Simulation summary

At the r2SCAN meta-GGA level, SmMgCuAs2 (samarium magnesium copper arsenide) (P3m1) (remark: 4f moments left out) shows a magnetic moment of 0.00 μB per atom. According to r2SCAN meta-GGA, Li2PtH2 (I4/mmm) (wavelength: 633, thickness: 10) has a least plasma energy over polarisations of 0.92 eV, a ratio of the second-greatest to the greatest of the three principal plasma energies of 1, a width of the clear window above the lowest plasmon of 0.00 eV, a reflectance at 633 nm of 66 %, a plasmonic quality −ε1/ε2 at 633 nm of 3.40 and a lightness L* of 84.